crystal  space group  case  functional  remark  ⁹¹Zr dipolar hyperfine term T (A∥ = a_iso + 2T) [MHz]
monoclinic ZrO2  P21/c  Nb on Zr's site next to Y on Zr's site, charge +1, spin 1/2, about C1 symmetry, nucleus: Zr with 7 O at 2.03 to 2.34 Å, 2.17 Å from the atom with the most spin  r2SCAN on HSE06 geometries  the isotropic part lacks core polarization; in a test radical the isotropic part was over 25% off the all-electron value  0.53